Calculated properties

Crystal	Space group	Case	experimental value	Method	Remark	Theoretical bandgap energy [eV]
tungsten phosphide	P-6m2, No. 187	uniaxial ε_[11-20] = +2%, ε⊥ = 0	unstrained WP (B31, Pnma): band gap 0 eV (a metal, no gap)	rVV10	-	0.00
LuTiSeO6	P312, No. 149	under 8 GPa pressure	-	DFT (PBE)	-	0.00
ZrPb	Pm-3m, No. 221	same cell size and shape as LiPb	-	DFT (PBEsol)	-	0.00
AuInSeTe	P3m1, No. 156	-	-	PW91	-	0.00
PbAs2S4	Pnma	-0.75% biaxial strain in the (010) plane	-	DFT-LDA	-	0.62
NbW2MoSi8	P2/m	-	-	r2SCAN meta-GGA	-	0.00
Ba2TiSnO6	Pmm2, No. 25	-	-	r²SCAN+rVV10	-	2.20
WCrO6	P4mm, No. 99	-	-	DFT (PBE)	doubtful: the gap is so narrow that the bands may be crossed or inverted	0.02
L12 Fe3Pt	-	-2.4% (001) biaxial strain	-	DFT (PBE)	-	0.00
gold dioxide	Cmcm, No. 63	-	-	DFT (PBE)	-	0.00
HfVTi2O8	P422, No. 89	-	-	BLYP	doubtful: the gap is so narrow that the bands may be crossed or inverted	0.10
PdCu7In4	P-3m1, No. 164	+1% axial strain in the [11-20] direction	-	r2SCAN meta-GGA	-	0.00
zirconium nitride bromide	-	isolated sheet	-	HSE06 hybrid DFT	-	2.66
W3ReO12	Pmm2	-	-	r2SCAN meta-GGA	-	0.00
Al4SbN3	Cm, No. 8	-	-	HSE03	-	0.00
Sc2InAlO6	P-6m2, No. 187	-	-	r2SCAN meta-GGA	-	3.00
SnSi2O6	C2, No. 5	-	-	GW (G0W0 from PBE)	-	6.08
K4SrSe2I2	P4/mmm, No. 123	-	-	DFT (PBEsol)	-	1.75
ZrTi3O8	Cm, No. 8	under 5 GPa pressure	-	HSE06 hybrid DFT	-	4.47
TiSi2O6	C222, No. 21	-	-	HSE06 hybrid DFT	-	5.87
SnCdSe2	-	isolated sheet	-	HSE06@PBE	-	2.08
BiTaTe4	R-3m, No. 166	-	-	HSE06 hybrid DFT	-	0.00
CuAl2-type Ta2Ni	I4/mcm, No. 140	-	band gap 0 eV (C16, a metal, no gap)	DFT (PBE)	-	0.00
SrSnTi2O6	P4/mmm, No. 123	under 2 GPa pressure	-	HSE06 hybrid DFT	-	2.53